Calculated properties

a single phosphorus atom on the (110) face of copper was studied in r2SCAN+rVV10, where its distance to the nearest Cu atom (at the easiest hop's saddle) equals 2.17 Å, its height above the clean surface's outermost atom (at the easiest hop's saddle) equals 0.93 Å, its Bader charge (at the easiest hop's saddle) equals -0.45 e and its magnitude of its Hirshfeld spin moment (at the easiest hop's saddle) equals 0.00 μB.